Compound; System; Functional; Remark; Nuclear quadrupole coupling constant C_Q of ⁶⁷Zn [MHz]
amorphous phase of In-Ga-Zn-O with 2:3:1 cation stoichiometry; "Zn atom (bonded to 5 O; 3.02 Å from the defect) at an O vacancy holding one H (charge +1; as H on metal; the missing O was bonded to 1 In, 2 Ga and 1 Zn; nearest metals Ga at 2.0 Å, Ga at 2.2 Å, Zn at 2.2 Å, In at 2.6 Å and Ga at 2.9 Å)"; LAK on r2SCAN geometries; "such values missed their lab check; a learned potential made the glass; includes a lasting rearrangement of the glass"; 21.5